DFT results

When PbCo₂La₂ (R3̄m, no. 166) (at the lattice parameters of La₂Co₂Ge) is calculated with r2SCAN+rVV10, the calculated band gap is 0.00 eV.

When Au₄PtCr₃ (P2/m, no. 10) (ε = +2.4% along [100], all other strain components zero) is calculated with PBEsol+DMFT, the largest lasting moment of a d shell in the paramagnet is 4.380 μB and the largest instantaneous moment of a d shell is 4.458 μB.

When CrZn₃O₆ (R3, no. 146) is calculated with PBEsol, the volume is 10.7 Å³/atom.

We ran HSE06 on HfCoSi (Pnma) and found that its density of states within about 0.4 eV of the Fermi level is 0.475 states/eV per atom.

When TiBi2RuO6 (R3) is calculated with MACE-MPA-0 (machine-learned potential), the volume is 12.8 Å³/atom.

We ran rVV10 on NiTeMoO₆ (P2₁2₁2, no. 18) (remark: not the ground state) and found that its volume is 13.3 Å³/atom.

We ran HSE12 on Mo₃HfSe₂Te₆ (P3m1, no. 156) (+2.4% axial strain in the [0001] direction) and found that its calculated band gap is 0.00 eV.

We ran MS1 on Mg₅Hg₂S₄Se₃ (R3m, no. 160) and found that its hole mass (harmonic mean over directions) is 0.312 m_e.

Measurements on NbS2 (2H, P63/mmc) find a band gap of 0 eV (a metal, no gap). We ran HSE12s on NbS2 (R-3m) and found that its calculated band gap is 0.00 eV.

When SnTi₃O₈ (Immm, no. 71) is calculated with HSE06, the formation energy is -2.79 eV/atom.

When C₁₆H₆F₄N₂O₂ (P2₁/c, no. 14) (external pressure of 2 GPa) is calculated with r2SCAN+D3(BJ) (remark: doubtful), the hole mass (harmonic mean over directions) is 3.850 m_e.

When OsS₂Br₁₂ (C2/m, no. 12) (external pressure of 1 GPa) is calculated with rVV10, the volume is 29.5 Å³/atom.

When Ni₇Co₂Mn₃ (Pmmm, no. 47) (-2.25% axial strain in the [100] direction) is calculated with MEAM (force field), the energy relative to the unstrained cell is 2.418 meV/atom and the uniaxial stress, positive in tension is -3.000 GPa.

We ran PET-OMat-S (machine-learned potential) on B₂Al₄N₅As (P3m1, no. 156) and found that its lowest optical phonon at the zone centre (negative if imaginary) is 51.64 cm⁻¹.

We ran MACE-MPA-0 (machine-learned potential) on ZrLa₂MgO₆ (R3̄, no. 148) (+1.5% (0001) biaxial strain) and found that its volume is 13.8 Å³/atom.

When ZnHg₄SeTe₄ (I4̄m2, no. 119) (-1% (001) biaxial strain) is calculated with SOGGA, the energy relative to the unstrained cell is 0.901 meV/atom and the mean in-plane stress, positive in tension is -0.444 GPa.

When Ru₂AlLaO₆ (R3, no. 146) is calculated with SevenNet-0 (machine-learned potential), the lowest optical phonon at the zone centre (negative if imaginary) is 94.76 cm⁻¹.

When weberite-type NbLa₃O₇ (Pnma, no. 62) (+2.4% (100) biaxial strain) is calculated with r²SCAN (remark: doubtful), the mean electron effective mass is 1.53 m_e.

When C₁₄H₁₆N₂Se₆ (P1̄, no. 2) (external pressure of 4 GPa) is calculated with HSE06+D3(BJ) (remark: doubtful), the hole mass (harmonic mean over directions) is 1.566 m_e.

When BiAgTe₂ (R3̄m, no. 166) (initially P3̄m1) is calculated with HSE06 (remark: doubtful: it includes the strain energy of another functional's geometry), the formation energy is -0.21 eV/atom.

When PuB₁₂ (Fm3̄m, no. 225) is calculated with PBEsol, the density of states within about 0.4 eV of the Fermi level is 0.256 states/eV per atom, the spin polarisation near the Fermi level is 29.60 % and the largest spin moment on one atom is 3.983 μB.

We ran r2SCAN+D3(BJ) on Ge₂S₂SeTe (Pm, no. 6) (+1.5% (100) biaxial strain, out-of-plane dimension fixed) and found that its mean distance to the nearest neighbour is 2.465 Å, its shortest distance from Ge to its first shell of neighbours is 2.365 Å and its longest distance from Ge to its first shell of neighbours is 2.897 Å.

When Mg5Se4Te (I4/mmm) is calculated with WC (remark: doubtful), the hole mass (harmonic mean over directions) is 0.338 m_e.

We ran LDA on InAu₅ (P2/m, no. 10) and found that its volume is 17.2 Å³/atom.

We ran BEEF-vdW on PdMoTiTa (P4mm, no. 99) (+1.5% [100]/[001] shear strain) and found that its density of states within about 0.2 eV of the Fermi level is 0.818 states/eV per atom, its mean Fermi velocity is 3.388 10⁵ m/s, its energy relative to the unstrained cell is 0.698 meV/atom and its shear stress is 0.892 GPa.

As measured, Ar (solid, Fm-3m) at ambient pressure has an electron mass of 0.5 m_e (from Wannier series of Xe impurity, impurity exciton spectra). We ran r2SCAN+rVV10 on fcc Ar (Fm3̄m, no. 225) (external pressure of 4 GPa) and found that its mean electron effective mass is 0.47 m_e.

We ran PET-OMat-S (machine-learned potential) on PbHg3S2Se2 (Fmm2) and found that its formation energy is -0.20 eV/atom.

When SnCu₆O₈ (Fm3̄m, no. 225) is calculated with r²SCAN, the reflectance at 589 nm is 19.01 %, the refractive index at 589 nm is 2.393, the extinction coefficient at 589 nm is 0.555, the refractive index at 193 nm is 1.423 and the extinction coefficient at 193 nm is 1.171.

When CrPbF₆ (R3̄m, no. 166) is calculated with r²SCAN, the net magnetic moment is 0.25 μB/atom.

As measured, unstrained MgSiO3 (clinoenstatite) has a refractive index of 1.654 (at 589 nm, single listed index). We ran HSE06+BSE on high-pressure clinoenstatite (MgSiO3) (C2/c) (+1% biaxial strain in the (100) plane) and found that its reflectance at 589 nm is 7.541 % and its refractive index at 589 nm is 1.757.

When β2-UNa₂F₆ is calculated with GAM, the largest spin moment on one atom is 1.997 μB.

We ran HSE06 on Mg₃Pb₂S₄Se (R3m, no. 160) and found that its calculated band gap is 1.50 eV.